First-principles data

Crystal; Space group; Theory; Hole mass (harmonic mean over directions) [m_e]
ordered InSe₀.₅S₀.₅; No. 164; PBE+D3(BJ); 0.189